First-principles data

crystal & space group & case & theory & result \\
\hline
Au2Ag6Sb & - & (010) film, about 13 Å thick (on the ordered crystal's own axes) & HSE06 & vacuum work function 4.03 eV \\
Al$_2$Ga$_2$Rh$_3$ & R$\bar{3}$m, no. 166 & - & GAM & density of states within about 0.2 eV of the Fermi energy 0.491 states/eV per atom \\